{"compound": "Fe2P-type Pt2Ge", "system": "magnesium replacing germanium (site 1 of 2), with 16.7% magnesium", "method": "r2SCAN meta-GGA", "remark": "doubtful: this method may have relaxed the cell to another structure than the given one", "average DOS within approximately ±0.4 eV of the Fermi level [states/eV per atom]": 0.329}
{"compound": "Nb1 Ru5 Ti4", "space_group": "P4/mmm", "system": "(1 1 0) slab, 8.7 Å slab", "method": "HSE06 hybrid DFT", "vacuum work function [eV]": 4.58}
{"compound": "Ac4 Mg2 N1 Ni2 O11", "space_group": "Pm", "system": "two widely spaced dopants", "method": "GGA-PBEsol", "total spin moment m_s of the cell [μB]": 2, "highest spin magnetic moment among all atomic sites [μB]": 0.522}
{"compound": "C1 Cu1 N2", "space_group": "Cmcm", "method": "r²SCAN+D3(BJ)", "remark": "doubtful", "E_form [eV atom⁻¹]": 0.25}
{"compound": "Fe2 Mn1 Ni3", "space_group": "P4/mmm", "system": "(1 0 1) slab, 7.2 Å slab", "method": "HSE06 hybrid DFT", "remark": "doubtful", "vacuum work function [eV]": 4.14}
{"compound": "Pt1 Sr3", "space_group": "R-3c", "method": "GGA-PBEsol", "average DOS within approximately ±0.4 eV of the Fermi level [states/eV per atom]": 0.672}
{"compound": "Co1 O6 Sc2 Sn1", "space_group": "R3", "method": "r2SCAN meta-GGA", "cell parameter a [Å]": 5.298, "unit-cell parameter c [Å]": 14.24}
{"compound": "Sc4RhPd3", "space_group": "P4/mmm", "system": "(110) surface, 4.5 Å film", "method": "r2SCAN meta-GGA", "surface energy per unit area [J/m2]": 1.32}
{"compound": "S2 Se8 Zr5", "space_group": "P-1", "system": "bismuth replacing sulfur, sublattice concentration 1/4", "method": "DFT-LDA", "remark": "doubtful: it includes the strain energy of another functional's geometry", "substitutional energy [eV]": 2.89}
{"compound": "Be4SeTe3", "space_group": "P-4m2", "system": "As substituting for Se, 1 in 8", "method": "HSE06 hybrid DFT", "remark": "doubtful: it includes the strain energy of another functional's geometry", "substitutional energy [eV]": 2.29}
{"compound": "Ge1 Mn2 Pt1", "space_group": "P4/mmm", "system": "indium replacing germanium, sublattice concentration 1/8", "method": "r²SCAN+rVV10", "remark": "doubtful: it includes the strain energy of another functional's geometry", "substitutional energy [eV]": 0.02}
{"compound": "Ag1 Au1 Ni2 Sn4", "space_group": "C2/m", "method": "r2SCAN meta-GGA", "V/N [Å³ per atom]": 19.6}
{"compound": "Be1 Hg1 S2", "space_group": "I-42d", "system": "(1 1 0) slab, 7.7 Å slab", "method": "r²SCAN+D3(BJ)", "ionisation energy [eV]": 6.35}
{"compound": "Ga1 Hf2 Mn3", "space_group": "P63/mmc", "system": "(10-10) slab, 12.7 Å slab", "method": "SevenNet-l3i5 (machine-learned potential)", "surface energy per unit area [J/m2]": 2.09}
{"compound": "orthorhombic CdP2", "system": "titanium replacing cadmium, sublattice concentration 1/8", "method": "MACE-MPA-0 (machine-learned potential)", "substitutional energy [eV]": 0.10}
{"compound": "C1 In2 O1 Y6", "space_group": "Fm-3m", "system": "neutral native indium interstitial, 30-atom cell, μ_i = μ_i(pure element)", "method": "HSE06 hybrid DFT", "remark": "doubtful: it includes the strain energy of another functional's geometry", "energy of formation [eV]": 3.96}